DFT results

| crystal | symmetry | case | method | remark | result |
|---|---|---|---|---|---|
| Cu + Pt system (two neutral atoms in free space) | - | lowest state identified, negative values mean the platinum end is negative | scalar-relativistic r²SCAN | - | dipole moment with the atoms 0.8 Å apart 2.21 D; dipole moment with the atoms 0.9 Å apart 2.19 D; dipole moment with the atoms 1 Å apart 2.00 D; dipole moment with the atoms 1.1 Å apart 1.68 D; dipole moment with the atoms 1.2 Å apart 1.28 D; dipole moment with the atoms 1.3 Å apart 0.77 D |
| gaseous Zr(MeCp)2Me(OMe) | - | name: methoxo(methyl)bis(methylcyclopentadienyl)zirconium | B2GP-PLYP-D3(BJ)//ωB97X-D3(BJ) | not checked against measurements | ionization energy without geometry relaxation 7.77 eV; adiabatic ionization energy (AIE) 7.30 eV |
| amorphous SiO2 with 4.1 OH/nm² | - | reaction O-[C5H13O2Si]* + RuCp2 → O-Ru(C5H5)* + [C5H13O2Si]C5H5 (RuCp2 = bis(cyclopentadienyl)ruthenium) at a full inhibitor layer of trimethoxy(propyl)silane (bound by Si(nPr)(OMe)3 + H* → SiC5H13O2* + CH4O; 2.8 per nm²), less one molecule per cell,, 1.45 nm² supercell | r²SCAN+rVV10 | not checked against measurements; a higher saddle may lie on the way; from a constrained structure, not a true saddle; one patch of a glass that a learned potential made; the slab has a lower form | transition-state energy relative to the separated reactants 3.06 eV; E_a from the adsorbed state 3.79 eV |
| tetragonal zirconium silicate | No. 141 | W interstitial defect | DD-RSH-CAM | a lower state may be missing; spin-orbit coupling matters here, and is left out; less sure for a partly filled d or f shell; this method missed its lab check | transition level ε(+3/+5) measured from the VBM 3.60 eV; transition level ε(+3/+5) measured down from the CBM 4.37 eV; transition level ε(+2/+3) measured from the VBM 4.28 eV; transition level ε(+2/+3) measured down from the CBM 3.70 eV; transition level ε(+1/+2) measured from the VBM 5.35 eV; transition level ε(+1/+2) measured down from the CBM 2.62 eV |
| the gas-phase dissociation HfF3(NH2) → HfF2(NH2) + F | - | - | PBE0-D3(BJ)//ωB97X-D3(BJ) | not checked against measurements | bond dissociation energy (BDE) at 0 K 6.74 eV |
| InGaZnO4 (amorphous, low density, 5.53 g/cm³) | - | O atom (bonded to 2 In, 1 Ga and 1 Zn at 1.91 to 2.31 Å), quenched structure 5, no defects | r²SCAN with semicore states | such values missed their lab check; a learned potential made the glass | electric quadrupole coupling constant C_Q of the O-17 nucleus 1.82 MHz |
| regular gallium-oxygen bond near the interface of amorphous HfO2 on amorphous InGa3Zn2O8 | - | 2.2 Å into the amorphous InGa3Zn2O8 from interface 1, total charge 0, reaction: Ga-O + NH3 → Ga-NH2 + H-O | DFT-HSE06 | one path at one site in one model; an end point may not be fully relaxed; more than one step, with one saddle converged; not checked against measurements | ΔE‡ (forward) 1.11 eV |
| gas-phase dissociative ionization e⁻ + In(CH2SiMe3)Cl2 → In(CH2SiMe3)Cl⁺ + Cl + 2 e⁻ | - | - | r²SCAN-D4//ωB97X-D3(BJ) | not checked against measurements | thermochemical onset at 0 K 10.53 eV |
| bilayer van der Waals heterostructure of PtSe2 on ZrS2 with parallel AbC BcA stacking | - | stacking listed bottom to top, anions in uppercase, layers strained to a common in-plane lattice constant | HSE06 on r²SCAN+rVV10 geometries | not checked against measurements | energy of the valence band top at the Gamma point measured from the vacuum level above -6.079 eV; fraction of the VBM state localized on layer 1 from the bottom 0.00 %; fraction of the VBM state localized on layer 2 from the bottom 100 %; CBM at M vs. vacuum (top surface) -5.060 eV; projected weight of the lowest-energy conduction band state on layer 1 from the bottom 99 %; projected weight of the lowest-energy conduction band state on layer 2 from the bottom 1 % |
| amorphous MoO3, OH coverage 4.1 nm⁻² (native MoOx model) | - | reaction O-H* + HfCp(OMe)3 → O-Hf(OMe)3* + CpH (HfCp(OMe)3 = (cyclopentadienyl)trimethoxohafnium), 1.46 nm² supercell | optB88-vdW//r²SCAN+rVV10 | not checked against measurements; one patch of a glass that a learned potential made | reaction energy to the adsorbed products, relative to the separated reactants -1.66 eV; overall energy change of reaction from isolated reactants to isolated products -1.33 eV; energy required to desorb the gaseous product 0.33 eV |
| bare (111)-oriented copper surface | - | Zn atom (in C2H5Zn; bonded to C, and to 3 Cu of the surface) of reacted ZnEt2 (split into C2H5Zn (on Cu) and C2H5 (on Cu)), θ = 0.67 nm⁻² | RPBE ΔSCF on r²SCAN+rVV10 geometries | its lab check passed, but had no case like this; its calibration, in a metal, may not carry over; other products may be lower | zinc 2p3/2 electron binding energy below the Fermi level after calibration against a single experimental peak 1021.29 eV |
| (0001)-oriented LaF3 surface | - | ligand transfer F* + Sn(acac)2 → acac* + SnF(acac), which hands acac to a top La atom (originally bonded to 9 F), 1.33 nm² surface cell | rev-vdW-DF2//r²SCAN+rVV10 | r2SCAN+rVV10 missed its lab check on barriers; a higher saddle may lie on the way; a lower path may exist; the ligand ends on another atom; the saddle covers only a later part of the step | effective activation energy E_a,eff (largest uphill climb from any state to a later one, desorption included) 1.01 eV |
| single Li atom on free-standing ML h-BN with an B-rich 5-7 tilt grain boundary (B-B bonds, misorientation 21.8°) | - | - | r²SCAN+rVV10 | this method missed its lab check | −ΔE_ads at the most stable site, relative to the free atom 0.87 eV; E_TS − E_free atom for penetration through the sheet 1.73 eV; relative energy of the deepest site (zero: Li atom in its bulk) 0.75 eV; energy relative to bulk Li at the transition state for passing through 3.35 eV; energy change from an adatom on the pristine sheet to the most stable site -0.72 eV; transition-state energy for passing through the sheet, relative to an adatom on the pristine sheet 1.88 eV |
| zero-bias MIM junction of FE Hf0.5Zr0.5O2(001) (Pca2_1) with W(110) on both sides | - | 8 cation planes thick, ordered alloy, bcc W strained to fit the film, abrupt single-domain model, polarization counted from cubic fluorite, with Ti in place of all the outermost cations at its top interface, polarized away from the top interface, planes counted from the interface that the polarization points away from | r²SCAN+rVV10 | not checked against measurements | layer-resolved density of states at E_F for cation layer 7 0.0077 per eV per cation; layer-resolved density of states at E_F for cation layer 8 0.21 per eV per cation |
| perovskite-type CaTiO3 in which lanthanum replaces 4 of the calcium atoms and gallium replaces 4 of the titanium atoms in 8 formula units | - | SQS, no configurational averaging, zero stress, space group: P1, pseudocubic axes: a ≤ b ≤ c | DFT-PBEsol | the same calculation in PBEsol on the r2SCAN+rVV10 structure missed its lab check | ε_∞,aa 5.43; bb component of the electronic dielectric tensor 5.41; high-frequency dielectric constant along c 5.40 |
| Sb-doped zinc-blende AlN (16.7% of cations replaced) | - | relaxed lattice parameters and positions (zero stress), one Al40Sb8N48 SQS, no configurational averaging | r²SCAN+rVV10 | - | volume per cation site 22.66 Å^3 |
| O atom loss from gaseous ReO2Br to form ReOBr | - | - | ωB97M-V//ωB97X-D3(BJ) | not checked against measurements | bond dissociation energy (BDE) at 0 K 6.61 eV |
| oxygen interstitial (O_i) in a-In-Ga-Zn-O with In:Ga:Zn = 1:3:2 | - | site with a peroxide configuration at q = 0, O–Ga and O–Zn bonds of 1.92 and 2.12 Å on one O and 1.89 and 2.00 Å on the other, respectively | DFT-r2SCAN | a learned potential made the glass; not checked against measurements, and a related check on crystals missed; one site in one model | transition level ε(-2/0) measured from the VBM 0.72 eV |
| Na + Ba system (two neutral atoms in free space) | - | lowest electronic state found, classical scattering, repulsive part of the potential, vs. center-of-mass energy | scalar-relativistic ωB97M-V | not checked against measurements | transport cross-section σ_tr at E = 100 eV 3.99 Å²; transport cross-section σ_tr at E = 300 eV 2.26 Å²; transport cross-section σ_tr at E = 1000 eV 1.13 Å²; transport cross-section σ_tr at E = 3000 eV 0.529 Å² |
| 4H-silicon carbide | - | migration of the O interstitial, path: the lowest for long-range travel within one plane, charge 0 | DFT-PBEsol | not checked against measurements | barrier height for migration 2.61 eV |
| reaction of HCl with the tin silicate model compound Sn(OH)3-OSi(OH)3 to break the Sn–O bond under aqueous conditions | - | extra explicit H2O: 3, etchant: 1 mol/L, preassociated, pathway: metal binds incoming ligand first | ωB97M-V/C-PCM//B3LYP-D4 | this method missed its lab check; the metal has fewer neighbors than in many solids, so may react far more easily than its film; the metal may hold too few waters; ωB97M-V's barriers on metals are below measured ones; forms with a further bridge, which can be much lower, were left out | free energy of activation ΔG_act (25 °C, max. rise from reactants or any prior minimum) 58.1 kJ mol⁻¹; common logarithm of the transition-state theory (TST) rate per bond per second with 1 molar pre-associated etchant at 25 °C 2.6 |
| ReOF4⁻ formation by electron attachment to gas-phase ReOF5 with loss of a neutral fluorine atom | - | - | r²SCAN-D4//ωB97X-D3(BJ) | not checked against measurements | thermochemical onset at 0 K 0.92 eV |
| tetragonal molybdenum disilicide | No. 139 | freestanding 0.68-nm-thick (110)-oriented thin film, thickness: 3 atomic layers, top-side adsorbate: ordered Cl at 5.6 atoms/nm², temperature: 300 K, transport direction: [1-1-1], partitioning: atomic-sphere projection | DFT-r2SCAN | - | relative contribution of adsorbed chlorine to the ballistic conductance 7.4 %; fraction of the ballistic conductance carried by layer 1 from the top (Mo/Si) 38.4 %; fraction of the ballistic conductance carried by layer 2 from the top (Mo/Si) 9.0 %; fraction of the ballistic conductance carried by layer 3 from the top (Mo/Si) 45.2 % |
| hydrogen interstitial (H_i) in a-In-Ga-Zn-O with In:Ga:Zn = 3:1:1 | - | model 1 (168 atoms/cell), Fermi level at E_C, reservoir ½H2 | HSE06 (relaxed in HSE06) | a learned potential made the glass; not checked against measurements; includes a lasting rearrangement of the glass | lowest formation energy over all sites for a hydroxyl next to two trapped electrons at charge -1 0.01 eV |
| Si | Fd-3m | ordered alloy with Sn on 1 of 8 Si sites, neutral Si7Sn cell of symmetry P-43m, in tension along [111], other stresses relaxed | DFT-r2SCAN | - | transverse strain ε_⊥ orthogonal to [1-10] and the load under an applied tensile strain of 15% -1.7 %; transverse strain ε_⊥ orthogonal to [1-10] and the load under an applied tensile strain of 17.5% -1.8 %; transverse strain ε_⊥ orthogonal to [1-10] and the load under an applied tensile strain of 20% -1.9 %; transverse strain ε_⊥ orthogonal to [1-10] and the load under an applied tensile strain of 22.5% -2.1 % |
| gaseous NbF5(AsH3) | - | name: (arsine)pentafluoroniobium | binary-encounter-Bethe (BEB) theory on Hartree-Fock orbitals with an ωB97M-V threshold | not checked against measurements; Hartree-Fock's electronic state may differ from DFT's | total cross section for ionization by electron impact at 100 eV 11.8 Å²; total cross section for ionization by electron impact at 200 eV 10.5 Å²; total cross section for ionization by electron impact at 500 eV 6.81 Å²; total cross section for ionization by electron impact at 1000 eV 4.30 Å² |
| aqueous equilibrium [Co(HO2)2(H2O)3] + HO2⁻ ⇌ [Co(HO2)3(H2O)3]⁻ | - | ligand, in any protonation state: peroxide | LC-ωPBE-D3(BJ)/SMD//B3LYP-D4 with no outer waters | the same calculation in ωB97M-V/SMD missed its lab check; the method's mean absolute error on like measurements is 8.8 log units | decadic logarithm of the complexation constant at 25 °C 3.8 |
| SiGe:Sn (F-43m, N_Sn = 8.7×10²⁰ cm⁻³, 3.7% of Si sites) | - | chemically ordered alloy, periodic neutral impurities, r2SCAN lattice of the undoped host, spin-orbit coupling neglected | TASK on r²SCAN geometries | not checked against measurements | electron–dopant coupling strength (RMS matrix element × cell volume, Δk = 1.07 Å⁻¹, 0.12 eV from the CB edge) 13 eV Å³ |
| thermal ALD of Al3Ta on Al-terminated Al3Ta(110) from Ta((CH3)3CN)(N(CH3)2)3, then Al(N(CH3)2)3, then H2 | - | doses: 10 Pa for 2 s then 100 Pa for 10 s then 100 Pa for 10 s, with 5 s purges | a mean-field microkinetic model on r²SCAN+rVV10//rev-vdW-DF2 (worse than guessing on published processes) | this model missed its lab check; growth from the precursor alone may be false; the model has no sink for the precursor's carbon, so any that stays limits growth; saturation is unsure, as dense layers rebuild the surface; the cycles deposit an excess of the co-reactant's metal, off the film's composition, with solid AlN favoured; the co-reactant alone keeps depositing its own metal | net per-cycle Al growth at 400 °C 130 atoms/nm²; net per-cycle Ta growth at 400 °C 0.61 atoms/nm² |
| an O dangling bond (backed by two Hf) near the interface of amorphous HfO2 on monolayer WS2 | - | 1.2 Å into the amorphous HfO2 from interface 1 | HSE06+D3(BJ) | one site in one model | net spin moment, q = -1 0.00 μB; nearest-neighbor distance of the O atom, to Hf, charge state -1 1.94 Å; IAO atomic charge of O for the defect in charge state -1 -0.76 e |
| sinoite (disilicon dinitride oxide) | - | pair made of a missing O atom and a H interstitial defect, charge -1, C1 symmetry, atom: the defect's H, with 1 Si as neighbours | DFT-r2SCAN | - | largest principal self-force constant with all other atoms frozen 12.5 eV/Å²; second-largest eigenvalue of the single-atom Hessian (all other atoms frozen) 4.14 eV/Å²; on-site IFC (softest axis, other atoms fixed) 3.04 eV/Å²; harmonic zero-point energy difference (H minus D) 68 meV |
| amorphous indium zinc oxide with an atomic In:Zn ratio of 2:1 | - | H atom (neighbours Zn at 1.72 Å (which has 4 O), In at 2.30 Å (6 O); nearest O at 2.40 and 2.52 Å) with the most spin in its sphere at interstitial H (charge 0; as H on metal; nearest metals Zn at 1.7 Å, In at 2.3 Å, Zn at 2.4 Å, Zn at 2.6 Å and In at 3.2 Å) | LAK on r²SCAN geometries | a learned potential made the glass; the structure isn't a minimum in HSE06; this form is never the stable one in HSE06 | Fermi contact term of the ¹H hyperfine interaction 777 MHz; principal hyperfine parameter A_ii of ¹H (smallest in magnitude) 775 MHz; second-strongest principal hyperfine coupling to the hydrogen-1 nucleus 777 MHz; strongest principal hyperfine coupling to the hydrogen-1 nucleus 780 MHz |